monoclinic O8Si3Sn (space group C2), (001) biaxial strain, ε = +1% by PBE -> electron band mass 0.81 m_0
monoclinic Ge2SSe (space group P21/m), uniaxially strained by -0.8% along [100] by PBEsol -> electron band mass 0.24 m_0
monoclinic I6PbSi (space group C2) by revPBE+D3(BJ) -> electron band mass 0.90 m_0
1T-SSeSn by LDA -> electron band mass 0.29 m_0
tetragonal GeN8Si5 (space group I-4), (001) biaxial strain, ε = +0.8% by PBEsol -> electron band mass 0.62 m_0
rhombohedral Li2NbPS6 (space group R3), uniaxial ε_[1-100] = +2%, ε⊥ = 0 by PBE+D3(BJ) -> electron band mass 1.39 m_0
rhombohedral Al3GaO6 (space group R3), (0001) biaxial strain, ε = -1% by PBEsol -> electron band mass 0.39 m_0
tetragonal CaO6PbZr2 (space group P4/mmm) by PBEsol -> electron band mass 0.64 m_0
CaTiO3 (space group Pm-3m), on the lattice of CaZrO3 by PBE -> electron band mass 0.67 m_0
trigonal Al3AsSb2 (space group P3m1), (10-10) biaxial strain, ε = -3% by PBE (remark: doubtful: the gap is so narrow that the bands may be inverted) -> electron band mass 0.12 m_0
cubic Ag3NbS4 (space group P-43m) by PBEsol (remark: doubtful) -> electron band mass 1.34 m_0
rhombohedral GeSi3 (space group R3m), uniaxial ε_[0001] = +2.4%, ε⊥ = 0 by PBEsol -> electron band mass 0.27 m_0
cubic AsNa6O8P (space group P23), under 5 GPa pressure by PBEsol -> electron band mass 0.47 m_0
triclinic Hf2O8SnZr (space group P1), uniaxially strained by +0.8% along [001] by vdW-DF-C09 (remark: doubtful) -> electron band mass 1.42 m_0
GeCO4 (space group P21) by PBEsol -> electron band mass 0.60 m_0
orthorhombic P2Se5 (space group Fdd2) by BLYP -> electron band mass 0.52 m_0